- Hf3Nb2CN4 (No. 166), neutral vacant nitrogen site (next to 3 Hf and 3 Nb), supercell of 40 atoms: DFT (PBEsol) average outward relaxation of the first-neighbor shell around the defect 0.019 Å, maximum host-atom displacement 0.061 Å
- BP (P63/mmc), sheet, 4 layers: rVV10 (remark: doubtful: the gap is so narrow that the bands may be inverted) hole eff. mass (directional harmonic avg.) 0.169 m₀
- B6C3Se2S, sheet: DFT-LDA (remark: doubtful: it includes the strain energy of another functional's geometry) ΔE_mix vs. isostructural 2D B2CSe and 2D B2CS -11.51 meV atom⁻¹
- Cu2ZrP2 (No. 164), (0001) facet, 12.2 Å thick film: revPBE near-Fermi-level density of states (DOS, window half-width ≈ 0.2 eV) 0.172 states/eV per atom